Task: estimate the LAK on r2SCAN geometries result for the monoclinic β polymorph of Ga2O3 (C2/m) with Ga-site Ti doping (site fraction 8.33%, dopant density 3.2×10²¹/cm³) (uncharged dopants in a regular array, each next to 6 oxygen atoms, r2SCAN lattice as before doping, SOC ignored) (remark: not checked against measurements).
Answer: mean energy of the lowest majority-spin Ti d level in the conduction band (above the valence band edge) 3.49 eV, bottom of the lowest majority-spin Ti d level in the conduction band (above the valence band edge) 3.39 eV, top of the lowest majority-spin Ti d level in the conduction band (above the valence band edge) 3.56 eV, filling of the lowest majority-spin Ti d level in the conduction band 100 % and share on Ti of the lowest majority-spin Ti d level in the conduction band 89 %

Task: estimate the DFT-r2SCAN result for R3m InGaZnO4 with 25% of the Zn atoms replaced by Ti (3.1×10²¹ cm⁻³) (Ga and Zn ordered into separate layers, periodic impurities in the neutral charge state, lattice vectors from r2SCAN before doping, SOC off) (remark: not checked against measurements; dopant states pin the Fermi level, so the carrier count is an estimate; the valence band edge is ill-defined).
Answer: mean energy of the lowest majority-spin Ti d level in the conduction band (above the valence band edge) 3.59 eV, bottom of the lowest majority-spin Ti d level in the conduction band (above the valence band edge) 3.38 eV, top of the lowest majority-spin Ti d level in the conduction band (above the valence band edge) 3.71 eV, filling of the lowest majority-spin Ti d level in the conduction band 52 % and share on Ti of the lowest majority-spin Ti d level in the conduction band 82 %

Q: What does TASK on r2SCAN geometries give for ZnO:Ti (P6₃mc) with [Ti] = 8.8×10²⁰ cm⁻³ (2.08% of Zn sites) (without spin-orbit coupling, periodic arrangement of neutral dopant atoms, undoped bulk r2SCAN cell dimensions) (remark: not checked against measurements)?
A: The mean energy of the lowest majority-spin Ti d level in the conduction band (above the valence band edge) is 3.42 eV, the bottom of the lowest majority-spin Ti d level in the conduction band (above the valence band edge) is 3.39 eV, the top of the lowest majority-spin Ti d level in the conduction band (above the valence band edge) is 3.43 eV, the filling of the lowest majority-spin Ti d level in the conduction band is 12 % and the share on Ti of the lowest majority-spin Ti d level in the conduction band is 84 %.